First-principles data

formula & space group & case & theory & result \\
\hline
In2AlSbAs2 & Imm2 & - & WC & formation enthalpy -0.22 eV per atom \\
RbLiTa$_{2}$O$_{6}$ & #38 & ε$_{biax}$ = -3% in the (001) plane & revPBE & harmonic average of the effective mass of holes over crystal directions 1.742 m_0; energy difference ΔE with respect to the unstrained lattice 25.21 meV atom⁻¹; average of the two in-plane principal stresses (tension taken as positive) -10.32 GPa \\